We ran r2SCAN+rVV10 on a free-standing (001) slab of polar orthorhombic (Pca21) Hf0.5Zr0.5O2 with 6 cation layers (spontaneous polarization along c, Hf and Zr on alternating atomic planes, 1 F⁻ per 26 Å² added at the positive surface with an equal number of O exchanged for F at the negative one) (remark: not checked against measurements; rough, as the bare film leaves this phase) and found that its ΔE_rxn per surface charge pair for bare slab + HF → modified slab + H2O is -2.122 eV.
We ran PBEsol on r2SCAN+rVV10 geometries on a free-standing (011) slab of polar orthorhombic (Pca21) HfO2 with 8 cation layers (polar axis c, in-plane lattice relaxed, with areas as cut, with 1 × (OH⁻ added on the positive face and H⁺ added on the negative face) per 37 Å² cell) (remark: not checked against measurements; rough, as the bare film leaves this phase) and found that its total-energy change per pair of compensating surface charges, relative to the bare film, with H2O consumed (negative if favored) is 0.472 eV.
When a t-ZrO2 (110) slab in vacuum (P42/nmc, 4 cation layers) (2 O removed from each face of the 26 Å² slab cell with 2 F added for each one, indexed using cell edges of 3.6, 3.6 and 5.2 Å) is calculated with PBEsol on r2SCAN+rVV10 geometries (remark: not checked against measurements; the film left that phase as it relaxed, and what it became depends on the search; the bare film was held to its symmetry), the total-energy change per oxygen atom of the bare film replaced by 2 F, with uptake of HF and release of H2O (exothermic if negative) is -2.839 eV.
We ran r2SCAN+rVV10 on free-standing wz-AlN(0001) (bulk space group P6_3mc, thickness of 2 cation layers) (2×2 cell, with 3 × (OH⁻ added on the positive face and H⁺ added on the negative face) per 33 Å² cell, faces named by its polarization as cut) (remark: not checked against measurements; the film left that phase as it relaxed, and what it became depends on the search; the phase may yet survive in DFT; rough, as the bare film leaves this phase) and found that its total-energy change per pair of compensating surface charges, relative to the bare film, with H2O consumed (negative if favored) is -2.452 eV.
When free-standing wz-ZnO(0001) (bulk space group P6_3mc, thickness of 3 cation layers) (adsorption of OH⁻ at the positive polar face and H⁺ at the opposite face, each at an areal density of 2 per 36 Å², 2×2 cell) is calculated with LDA on r2SCAN+rVV10 geometries (remark: not checked against measurements; rough, as the bare film leaves this phase), the total-energy change per pair of compensating surface charges, relative to the bare film, with H2O consumed (negative if favored) is -1.050 eV.